First-principles data

| Formula | Space group | Case | Method | Result |
|---|---|---|---|---|
| intermetallic LiNbIrTl | F-43m | - | vdW-DF-C09 | elastic constant C44 74.63 GPa; Poisson's ratio (Hill average) 0.349; longitudinal speed of sound in a polycrystal 4.342 km/s; transverse speed of sound in a polycrystal 2.091 km/s; elastic Debye temperature 276.9 K |
| C4H12Br2CuN20 | P4nc | same cell size and shape as C4H12Cl2CuN20 | rVV10 | elastic constant C44 8.53 GPa; largest spin moment on one atom 0.635 μB; Poisson's ratio (Hill average) 0.357; longitudinal speed of sound in a polycrystal 4.269 km/s; transverse speed of sound in a polycrystal 2.012 km/s; elastic Debye temperature 311.9 K |